Simulation summary

With DFT-r2SCAN, we obtain for La<sub>6</sub>As<sub>2</sub>SbBi<sub>2</sub>P (space group C2/m, no. 12) a Bi–neighbour distance averaged over the 6 closest atoms of 3.276 angstrom and a P–neighbour distance averaged over the 6 closest atoms of 3.114 angstrom.
Calculations on Sc6BiSbPS3 (space group C2) with DFT-r2SCAN yield a Bi–neighbour distance averaged over the 6 closest atoms of 2.896 angstrom and a Sb–neighbour distance averaged over the 6 closest atoms of 2.860 angstrom.